Compound & Space group & Functional & Remark & Energy of mixing from BaCa3Zn2 and BaCa3Ag2 in the P4mm structure [meV/atom] \\
\hline
Ba$_{2}$Ca$_{6}$Zn$_{3}$Ag & I4mm, tetragonal & MS-B86bl & doubtful: it includes the strain energy of another functional's geometry & -1.493 \\